DFT results

Compound & Space group & Case & Theory & Remark & Result \\
\hline
gas-phase dissociative electron attachment e⁻ + MoCl4(OMe) → MoCl4 + OCH3⁻ & - & - & ωB97M-V//ωB97X-D3(BJ) & not checked against measurements & thermodynamic threshold energy at 0 K 0.65 eV \\
ZnInGaO4 & R3m & interstitial Al & r2SCAN meta-GGA & the guest may have taken a host atom's site & Q_Bader(Al), q = +3 2.58 e \\
ScCl adsorbed on Al/Sc-terminated Al3Sc(111) & - & - & rev-vdW-DF2 & this method missed its lab check & formation energy w.r.t. Sc(s) + HCl(g) + H2(g) -2.30 eV \\
amorphous Ga-Zn-O with Ga:Zn = 1:1 & - & O atom (bonded to 2 Ga and 1 Zn; 2.98 Å from the defect) at an O vacancy holding one H (charge +1; as H on metal; the missing O was bonded to 3 Ga; nearest metals Ga at 1.7 Å, Ga at 2.0 Å, Ga at 2.7 Å, Zn at 3.2 Å and Zn at 3.2 Å) & r2SCAN meta-GGA & such values missed their lab check; a learned potential made the glass & C_Q(¹⁷O) 4.83 MHz; asymmetry parameter η of the electric field gradient tensor 0.46 \\
gas-phase ligand exchange CoCp(CO)2 + AlH3 → CoH(CO)2 + AlH2Cp & - & - & r2SCAN-D4 on a saddle from the learned potential OrbMol-v2 & not checked against measurements; DFT didn't confirm this saddle & ΔE_el(separated reactants → TS) for step 1 of 2 on the singlet potential energy surface 23.8 kJ mol⁻¹ \\
amorphous Ga-Zn-O with Ga:Zn = 1:2 & - & O atom (bonded to 1 Ga and 3 Zn at 1.87 to 2.05 Å), defect-free, quenched sample 1 & HSE06 on r2SCAN geometries & such values missed their lab check; a learned potential made the glass & C_Q(¹⁷O) -3.18 MHz \\
self-diffusion of Ir along the fcc Ir Σ9[1-10](114) STGB & - & - & r2SCAN meta-GGA & this method missed its lab check & energy barrier for iridium-vacancy migration parallel to [1-10] 1.04 eV; energy barrier for iridium-vacancy migration parallel to [22-1] 1.96 eV; migration energy of the Ir self-interstitial atom (SIA) in the [1-10] direction 0.57 eV; migration energy of the Ir self-interstitial atom (SIA) in the [22-1] direction 3.19 eV \\
Pca2₁ Hf0.5Zr0.5O2 & - & (111) film at -3% biaxial strain, one quasi-random Hf16Zr16O64 cell, single domain, axis 1 the long one and 3 along the polarization as counted from fluorite & r2SCAN meta-GGA & not checked against measurements & out-of-plane d33,f of a substrate-clamped film -4.24 pm/V \\
loss of one H atom from adsorbed CH2NH to the surface, forming CH2N* and H*, on Si-terminated Mo3Si(110) & - & - & rev-vdW-DF2 & - & N-H separation at the saddle point for the dissociating bond 1.40 Å; imaginary frequency of the transition state (magnitude, rigid slab) 1282 cm-1; total net Bader charge of the adsorbed species in the TS geometry -1.17 e; ZPE(TS) − ZPE(reactant state) -0.20 eV \\
perovskite SrTiO3 with 2 Sr replaced by La and 2 Ti by Al in a supercell of 8 formula units & - & one quasi-random cell, stress-free, space group Amm2, pseudocubic axes a ≤ b ≤ c & PBEsol on r2SCAN+rVV10 geometries & not checked against measurements & avg. La Born effective charge (BEC, aa component) 4.31 e; average Born dynamical charge of La along b 4.12 e; avg. La Born effective charge (BEC, cc component) 4.12 e; avg. Sr Born effective charge (BEC, aa component) 2.54 e; average Born dynamical charge of Sr along b 2.64 e; avg. Sr Born effective charge (BEC, cc component) 2.64 e \\
Si-Si bond cleavage in Si(OH)F2-SiH3 (a cluster model of silicon) by HF in aqueous solution & - & 3 further explicit waters, etchant at 1 mol/L, associative path & DLPNO-CCSD(T)/CBS//B3LYP-D4 plus ωB97M-V/SMD solvation & this method missed its lab check & free energy of the pre-reaction complex with respect to the isolated reactants at 25 °C 25.6 kJ mol⁻¹; ΔG(separated reactants → TS1) for Si-F formation with 2 H transfers at 25 °C 44.4 kJ mol⁻¹; relative Gibbs energy of intermediate 1 (adduct, 25 °C, separated reactants = 0) 25.9 kJ mol⁻¹; G_rel of the second TS (Si–Si bond rupture, 25 °C, zero at the isolated reactants) 106.3 kJ mol⁻¹; G_rel of intermediate 2 after bond scission and attachment of a new group to the center (25 °C, reference: separated reactants) 82.2 kJ mol⁻¹; ΔG(TS3, 3 H transfers) vs. separated reactants at 25 °C 83.3 kJ mol⁻¹ \\
process MoO2ClI(g) + e⁻ → MoO2I(g) + Cl⁺(g) + 2e⁻ & - & - & CCSD(T)//ωB97X-D3(BJ) & not checked against measurements; some of this molecule's thresholds have a large triples correction & thermodynamic threshold energy at 0 K 17.11 eV \\
a 5-atom Ni cluster on bare MgO(100) & - & lowest flat-lying form & r2SCAN+rVV10 & the flat form isn't level & min. d(Ni–Ni), intracluster 2.23 Å; nearest-neighbour distance to surface O 1.97 Å; net Bader charge of the cluster -0.45 e; cluster net spin magnetic moment from Hirshfeld analysis 4.2 μB; adhesion energy from a single-point free-cluster reference at the supported geometry (positive if bound) 4.29 eV \\
thermal ALD of rhodium on (111)-oriented rhodium by sequential exposure to (C5H5)Rh(cod) and H2 & - & doses: 10 Pa for 2 s then 100 Pa for 10 s, with 5 s purges, cod: 1,5-cyclooctadiene & a mean-field microkinetic model on r2SCAN+rVV10//rev-vdW-DF2 (worse than guessing on published processes) & this model missed its lab check; the model has no sink for the precursor's carbon, so any that stays limits growth; no sign that the precursor is stable; the slab's lower magnetic state isn't used & upper bound of the ALD temperature window, 50–400 °C scan 400 °C \\
aqueous oxidation of the Ge-H bond of GeH(GeH3)2-H (a cluster model of germanium) by H2O2 with HF & - & 3 further explicit waters, etchant at 1 mol/L, its parts already together, one-step oxidation & ωB97M-V/C-PCM//B3LYP-D4 & this method missed its lab check & free energy of the pre-reaction complex with respect to the isolated reactants at 25 °C 43.2 kJ mol⁻¹; ΔG of the product complex vs. separated reactants (25 °C) -330.1 kJ mol⁻¹ \\
amorphous TaC with one added Zn atom & - & relaxed from the largest voids, mean over sites & PBEsol on r2SCAN geometries & not checked against measurements; a learned potential made the glass; the glass settled further at some sites & formation energy with μ_Zn = E(bulk Zn) -0.06 eV \\
CoSi2 & Fm-3m & Cu on Co's site, rich limits set by the pure elements or spontaneous vacancies, ignoring other compounds & optB86b-vdW on r2SCAN geometries & not checked against measurements & solution energy of Cu under Co-rich conditions, relative to bulk Cu 1.34 eV; solution energy of Cu under Si-rich conditions, relative to bulk Cu 0.00 eV \\
orthorhombic SiTi & Pnma, no. 62 & point defect Ti_i, having pushed one Si off its site & PBEsol + defect scattering theory & not checked against measurements; only the initial slope, as a whole at.% may add far less; less reliable, as a host atom has left its site; it's magnetic in only some functionals & isotropic average of the dilute-limit defect resistivity per at.% 113 μΩ cm per at.% \\
zinc blende GaN with Gd on 50% of the cation sites & - & stress-free, one quasi-random Ga24Gd24N48 cell & r2SCAN+rVV10 & - & average Bader charge per Ga atom 1.57 e; average Bader charge per Gd atom 1.85 e; average Bader charge per N atom -1.71 e \\
hydroxylated monoclinic ZrO2(-111), with 4.5 bridging OH per nm² & - & reaction O-[C3H9Si]* + Zr(NMe2)4 → O-Zr(NMe2)3* + [C3H9Si]NMe2 (Zr(NMe2)4 = tetrakis(dimethylamido)zirconium) at a full inhibitor layer of (dimethylamino)trimethylsilane (bound by SiMe3(NMe2) + H* → SiC3H9* + C2H7N; 3.0 per nm²), 1.33 nm² cell, gas at 10 Pa & transition-state theory on ωB97M-V//r2SCAN+rVV10 & not checked against measurements; a higher saddle may lie on the way; from a constrained structure, not a true saddle; with estimated vibrations & log10(r_net / s⁻¹) per site at 150 °C, competing reactions neglected -41.3; log10(r_net / s⁻¹) per site at 250 °C, competing reactions neglected -35.0; log10(r_net / s⁻¹) per site at 350 °C, competing reactions neglected -30.7 \\
gaseous AlMe2(SiCl3) & - & name: dimethyl(trichlorosilyl)aluminium & ωB97M-V//ωB97X-D3(BJ) & not checked against measurements & vertical ionization energy 9.46 eV; first adiabatic ionization energy (cation relaxes to a rearranged structure) 8.34 eV; electron affinity at the fixed neutral geometry 0.36 eV; EA (adiabatic) 1.02 eV; VDE (anion) 1.83 eV \\
gaseous PdCp(NH2)⁺ & - & doublet, cation of: amido(cyclopentadienyl)palladium & PBE0-D3(BJ)//ωB97X-D3(BJ) & - & ΔE_el(doublet → quartet) 0.45 eV \\
amorphous In-Ga-O with In:Ga = 2:1 & - & In atom (bonded to 6 O; 2.64 Å from the defect) at interstitial H (charge -1; as a hydroxyl; nearest metals Ga at 2.3 Å, In at 2.6 Å, Ga at 2.7 Å, In at 3.0 Å and Ga at 3.5 Å) & r2SCAN meta-GGA & not checked against measurements; a learned potential made the glass; it may ionize in a larger cell; metals trap two of the electrons, and in HSE06 such forms are almost never as stable as charge +1; includes a lasting rearrangement of the glass; without the cell's charged background, about 0.2 eV higher per unit of positive charge; with the core hole its sign may differ & initial-state chemical shift of the In 1s binding energy from its mean in the defect-free film 0.49 eV; ΔE_B(In 1s, initial state) with respect to the same site in the defect-free cell 0.19 eV \\
amorphous In2O3 with one added Mo atom & - & charge +6, mean over cells & DD-PBE0 on r2SCAN geometries & not checked against measurements; a learned potential made the glass; a saddle is unconfirmed; a lower path may be missing & migration energy barrier to a distance of 10 Å, referenced to the lowest site 5.28 eV \\
gas-phase dissociative ionization e⁻ + i-C3F7OCH3 → CH3OC(CF3)2 + F⁺ + 2 e⁻ & - & parent molecule: heptafluoroisopropyl methyl ether & B2GP-PLYP-D3(BJ)//ωB97X-D3(BJ) & this method's mean absolute error is over its lab check's limit & thermodynamic threshold energy at 0 K 22.00 eV \\
Wulff-shaped particle of cubic P-43m HfO2 & - & bare, from bulk and surface energies alone & PBEsol on r2SCAN+rVV10 geometries & the same calculation in r2SCAN+rVV10 missed its lab check; rests on films that keep their phase only while their symmetry is held; rough under about 2 nm & equivalent sphere diameter below which it is more stable than the monoclinic (P21/c) phase (at that phase's density) 1.1 nm \\
neutral Se atom interacting with a neutral Hg atom in vacuum & - & lowest electronic state found, spin-unrestricted & scalar-relativistic Hartree-Fock & unlike r2SCAN's & excess of α over β electrons at an interatomic distance of 0.35 Å 2; excess of α over β electrons at an interatomic distance of 0.6 Å 2; excess of α over β electrons at an interatomic distance of 0.7 Å 2; excess of α over β electrons at an interatomic distance of 0.8 Å 2; excess of α over β electrons at an interatomic distance of 2.2 Å 2 \\
δ-ZrH2 & Fm-3m & r2SCAN structure & r2SCAN + Boltzmann transport with a constant mean free path & this method missed its lab check; the lattice has imaginary phonons at 295 K in one or more functionals & apparent charge-carrier density from the modulus of the mean Hall constant at 295 K 4.37 ×10²² cm⁻³; carrier Hall mobility normalised to a mean free path of 1 nm at 295 K 1.06 cm² V⁻¹ s⁻¹ \\
hydrogenated amorphous silicon carbonitride (SiCN:H) with 39% H (modelled as Si36N22C28H54) & - & reaction Si-C + H2O → Si-OH + H-C of one molecule with one Si-C bond, at one 1.85 Å bond picked as typical, with the attacked Si bonded to 1 H, 1 N and 2 C, and the leaving C to 1 H and 3 Si at angles of 106°, 110° and 116° to the bond, at the transition state & r2SCAN+rVV10 & the glass is a bond-switching model & magnitude of the imaginary frequency with all other glass atoms fixed 677 cm-1; Si–C distance (attacked atom to leaving atom) 2.06 Å; Si–O_mol distance at the attacked Si 1.86 Å; distance between the attacking molecule's oxygen and the transferring hydrogen 1.45 Å; separation between the departing carbon and the hydrogen being transferred 1.28 Å \\
gas-phase dissociative ionization e⁻ + TaCl4(dmae) → TaCl3(dmae) + Cl⁺ + 2 e⁻ & - & dmae: 2-dimethylaminoethoxo & B2GP-PLYP-D3(BJ)//ωB97X-D3(BJ) & not checked against measurements & thermodynamic threshold energy at 0 K 16.92 eV \\
gas-phase reaction Al(CH3CH(CH2)CH3)2(acac) → Al(CH3CH(CH2)CH3)2 + acac & - & acac: acetylacetonate & a collision-limit estimate on CCSD(T)//PBE0-D3(BJ) with Lindemann falloff & not checked against measurements & log10 of the upper limit to the rate constant in s⁻¹ at 300 °C in 100 Pa of N2 -30.4 \\
NH3* + I* -> NH2* + HI* on N/Ti-terminated TiN (100) & - & - & rev-vdW-DF2 & not checked against measurements & ΔE_rxn (species adsorbed separately) 2.01 eV \\